First-principles data

A neutral Rb vacancy in CsRbH2 (space group Cmmm) (under +1.2% of biaxial strain in the (110) plane, 32-atom cell, from the pure elements) was studied in LDA, where its formation enthalpy equals 2.52 eV.